crystal & symmetry & method & remark & magnetization M [μB per atom] \\
\hline
NaZr2N3 & P-3m1, trigonal & DFT (r2SCAN) & - & 0.0 \\
Pt9B & R3m, rhombohedral & DFT (r2SCAN) & - & 0.0 \\
rhodium vanadate & Pmmn, orthorhombic & DFT (r2SCAN) & - & 0.0 \\
Mn8Co3Ni2Pd3 & Pm-3m, cubic & DFT (r2SCAN) & - & 2.3 \\
Cu3Fe2AlO6 & C2/m & DFT (r2SCAN) & - & 0.0 \\
SrLaTe2 & R-3m, rhombohedral & DFT-PBE & - & 0.0 \\
SrRhF7 & P-1, triclinic & DFT (r2SCAN) & the magnetic order is undecided & 0.2 \\
GeTeSe & Cc & r2SCAN+rVV10 & - & 0.0 \\
EuPt3In & R-3m & DFT-PBE & - & 0.0 \\
Zn2BeF6 & P-31m, trigonal & r2SCAN+rVV10 & - & 0.0 \\
rock salt gadolinium monosulfide & - & DFT (r2SCAN) & - & 0.0 \\
Sc3SbI6 & Cm, monoclinic & rev-vdW-DF2 & - & 0.0 \\
Mn3SeS2 & Cmcm, orthorhombic & DFT (r2SCAN) & - & 0.0 \\
KLuO2 & P63/mmc, hexagonal & DFT-PBE & - & 0.0 \\
wulfenite (PbMoO4) & I41/a & r2SCAN+U & - & 0.0 \\
MgCo6P4 & P-6m2, hexagonal & DFT-PBE & - & 0.0 \\
titanium(III) oxide & I213, cubic & r2SCAN+U+rVV10 & - & 0.4 \\
La2ZnSi3 & P6/mmm & DFT-PBE & - & 0.0 \\
K3ZnH5 & I4/mcm, tetragonal & hybrid DFT (HSE06) & - & 0.0 \\
CaYRh2 & P4/mmm, tetragonal & DFT (r2SCAN) & - & 0.0 \\
Sr(HF2)F & P4/nmm, tetragonal & DFT-PBE & - & 0.0 \\
V2OTe2 & I4/mmm, tetragonal & r2SCAN+rVV10 & - & 0.0 \\
Ba2VO3N & Pnma, orthorhombic & DFT (r2SCAN) & - & 0.0 \\
Ca(OH)2·H2O & C2/m, monoclinic & r2SCAN+rVV10 & - & 0.0 \\
RbEuTa2O7 & P4/mmm, tetragonal & DFT (r2SCAN) & - & 0.5 \\
SmFeAl & Amm2 & DFT (r2SCAN) & 4f moments left out & 0.0 \\
Cs3CoFeO5 & Pm & PBE+U & - & 0.0 \\
dysprosium tantalate & C2/c, monoclinic & DFT (r2SCAN) & 4f moments left out & 0.0 \\
BeAlP2 & I-42d, tetragonal & DFT (r2SCAN) & - & 0.0 \\
SrMg2Bi2 & P-3m1 & DFT-PBE & - & 0.0 \\
HfZn & Pm-3m, cubic & DFT (r2SCAN) & - & 0.0 \\
CaSi(BO3)2 & Ibam, orthorhombic & DFT-PBE & - & 0.0 \\